With binary-encounter-Bethe (BEB) theory on Hartree-Fock orbitals with an ωB97M-V threshold, we obtain for gaseous GeCl2(SMe2) (name: dichloro(dimethyl sulfide)germanium) (remark: not checked against measurements) a total electron-impact ionization cross section at 70 eV of 18.8 Å², a total electron-impact ionization cross section at 100 eV of 17.9 Å², a total electron-impact ionization cross section at 200 eV of 13.7 Å², a total electron-impact ionization cross section at 500 eV of 7.80 Å² and a total electron-impact ionization cross section at 1000 eV of 4.66 Å².

Calculations on a Si atom (in C3H7Cl2Si; bonded to C and 2 Cl, and to O of the surface) of reacted Si(nPr)Cl3 (split into C3H7Cl2Si (on Hf and O) and Cl (on Hf)) on hydroxylated monoclinic HfO₂(1̄11) surface (2.3 terminal OH/nm², 2.3 bridging OH/nm²) (surface coverage 0.76 nm⁻²) with PBEsol ΔSCF on r2SCAN+rVV10 geometries (remark: not checked against measurements; other products may be lower) yield a core-level Si 2p3/2 binding-energy shift (relative to Si bonded to C and 3 Cl in gaseous Si(nPr)Cl3) of -1.57 eV.